Compound; Functional; Remark; per-path rate constant for hopping in the lowest-barrier direction at 25 °C [s⁻¹]; per-path rate constant for hopping in the lowest-barrier direction at 100 °C [s⁻¹]; per-path rate constant for hopping in the lowest-barrier direction at 250 °C [s⁻¹]; per-path rate constant for hopping in the lowest-barrier direction at 400 °C [s⁻¹]
W adatom on Mg(0001); transition-state theory on PBEsol with r2SCAN+rVV10's prefactor; "the same calculation in r2SCAN+rVV10 missed its lab check on barriers; the adatom is metastable, as it's lower once it enters or rearranges the surface; only a scale, as the barrier is under 3 kT"; 1.7e+11; 2.6e+11; 4.1e+11; 5.2e+11